Computed values

Q: What does HSE06 hybrid DFT give for Cs2RbBi (P63/mmc)?
A: The calculated least direct gap is 0.58 eV, the calculated band gap with spin-orbit coupling is 0.09 eV and the calculated least direct gap with spin-orbit coupling is 0.09 eV.

Q: What does HSE06 hybrid DFT give for Li2Ti2CoRhSi2 (P-4m2)?
A: The calculated least direct gap is 2.07 eV and the calculated band gap with spin-orbit coupling is 1.62 eV.

Task: estimate the HSE06 hybrid DFT result for orthorhombic Ba2ZnBiAs (barium zinc bismuth arsenide) (Cmc21).
Answer: calculated least direct gap 0.14 eV and calculated band gap with spin-orbit coupling 0.00 eV

Task: estimate the HSE06 hybrid DFT result for Rb3AsBr6 (P21/c).
Answer: calculated least direct gap 3.93 eV and calculated band gap with spin-orbit coupling 3.77 eV

Q: What does GW (G0W0@r²SCAN) give for triclinic Ag2CuPO4 (P1)?
A: The calculated least direct gap is 2.17 eV, the quasiparticle weight at valence top is 0.65, the quasiparticle weight at conduction bottom is 0.71, the calculated band gap with spin-orbit coupling is 1.51 eV and the calculated least direct gap with spin-orbit coupling is 2.14 eV.

Q: What does HSE06 hybrid DFT give for triclinic Hf2ON2 (P1)?
A: The calculated least direct gap is 3.44 eV, the calculated band gap with spin-orbit coupling is 3.40 eV and the calculated least direct gap with spin-orbit coupling is 3.43 eV.

Q: What does HSE06 hybrid DFT give for MnTi(PO4)2 (P21/m)?
A: The calculated least direct gap is 2.91 eV.

Task: estimate the r²SCAN+rVV10 result for monoclinic BiNiIn2S6 (bismuth nickel indium sulfide) (P21/m).
Answer: calculated least direct gap 0.39 eV and calculated band gap with spin-orbit coupling 0.25 eV

Task: estimate the HSE06 hybrid DFT result for orthorhombic LiY4CuO8 (lithium yttrium copper oxide) (Cmmm).
Answer: calculated least direct gap 2.43 eV and calculated band gap with spin-orbit coupling 2.11 eV

Task: estimate the HSE06 hybrid DFT result for orthorhombic Rb3Co(NO3)Cl4 (Pnma).
Answer: calculated least direct gap 4.83 eV

Q: What does HSE06 hybrid DFT give for monoclinic Na2VF5 (sodium vanadium fluoride) (C2/c)?
A: The calculated least direct gap is 3.79 eV.

Task: estimate the HSE06 hybrid DFT result for cubic Rb2CaMnCl6 (rubidium calcium manganese chloride) (Fm-3m).
Answer: calculated least direct gap 5.71 eV

Q: What does HSE06 hybrid DFT give for monoclinic Na3WF7 (sodium tungsten fluoride) (Cm)?
A: The calculated least direct gap is 3.78 eV.

Q: What does HSE06 hybrid DFT give for orthorhombic C7H5Cl2NO2 (P212121)?
A: The calculated least direct gap is 4.72 eV and the calculated band gap with spin-orbit coupling is 4.70 eV.

Task: estimate the HSE06 hybrid DFT result for monoclinic BiCmI6 (C2).
Answer: calculated least direct gap 3.62 eV and calculated band gap with spin-orbit coupling 2.65 eV

Q: What does HSE06 hybrid DFT give for K3V2MoO8 (P-3m1)?
A: The calculated least direct gap is 2.36 eV.

Task: estimate the r²SCAN+rVV10 result for Pa2Br5 (P21/m).
Answer: calculated least direct gap 0.43 eV and calculated band gap with spin-orbit coupling 0.36 eV

Task: estimate the r²SCAN+rVV10 result for rhombohedral TlTmIn2Cl6 (thallium thulium indium chloride) (R-3) (remark: 4f levels left out).
Answer: calculated least direct gap 3.16 eV, calculated band gap with spin-orbit coupling 3.07 eV and calculated least direct gap with spin-orbit coupling 3.09 eV

Q: What does HSE06 hybrid DFT give for Zr(O2)(SO4) (Pnma)?
A: The calculated least direct gap is 4.17 eV and the calculated band gap with spin-orbit coupling is 4.18 eV.

Task: estimate the HSE06 hybrid DFT result for hexagonal CsYSeS (P63mc).
Answer: calculated least direct gap 3.54 eV, calculated band gap with spin-orbit coupling 2.69 eV and calculated least direct gap with spin-orbit coupling 3.47 eV

Q: What does HSE06 hybrid DFT give for orthorhombic Sr3MgGe2 (strontium magnesium germanide) (Ibam)?
A: The calculated least direct gap is 0.86 eV and the calculated band gap with spin-orbit coupling is 0.86 eV.

Task: estimate the HSE06 hybrid DFT result for triclinic C13H17ClN4O (P-1).
Answer: calculated least direct gap 3.55 eV and calculated band gap with spin-orbit coupling 3.53 eV

Task: estimate the r2SCAN meta-GGA result for monoclinic Tl3Sc2SbS6 (C2/m).
Answer: calculated least direct gap 1.34 eV and calculated band gap with spin-orbit coupling 0.77 eV

Task: estimate the HSE06 hybrid DFT result for trigonal Cs3CaSn2Br9 (cesium calcium tin bromide) (P-3m1).
Answer: calculated least direct gap 2.63 eV, calculated band gap with spin-orbit coupling 2.48 eV and calculated least direct gap with spin-orbit coupling 2.48 eV